Computed values

formula & space group & theory & result \\
\hline
trigonal CTaTe$_2$V & No. 156 & rev-vdW-DF2 & density of states within about 0.2 eV of the Fermi energy 0.386 states/eV per atom \\
orthorhombic intermetallic WMoIrCu & No. 25 & vdW-DF2 & density of states within about 0.2 eV of the Fermi energy 0.677 states/eV per atom; Fermi velocity averaged over the Fermi surface 4.217 10⁵ m/s \\